DFT results

| Formula | Symmetry | Functional | Lattice constant a [Å] | Lattice constant c [Å] |
|---|---|---|---|---|
| InGa$_4$P$_3$As$_2$ | I$\bar{4}$m2, No. 119 | DFT (r2SCAN) | 3.967 | 28.27 |